First-principles data

Calculations on diffusion of the Si vacancy along the coincidence interface of tetragonal MoSi2(110) with Ru(0001) (domain matching at 7:19 surface unit cells, 4.2° twist, Ru carrying strains of 1.6% and 1.3%) with RPBE (remark: the same calculation in r2SCAN missed its lab check; an idealized interface) yield a migration barrier in the easiest direction minus the bulk's, plus the segregation energy of -0.30 eV.